Calculated properties

A Zn atom (bonded to 3 O; to 4 O without the defect; 2.61 Å from the defect) at an O vacancy (charge 0; the missing O was bonded to 1 Ga and 3 Zn; nearest metals Ga at 1.6 Å, Zn at 1.7 Å, Zn at 2.5 Å, Zn at 2.6 Å and Zn at 3.7 Å) in low-density a-InGaZnO₄ (ρ = 5.24 g/cm³) was studied in LAK on r2SCAN geometries (remark: such values missed their lab check; a learned potential made the glass), where its electric quadrupole interaction constant C_Q(⁶⁷Zn) equals -46.9 MHz.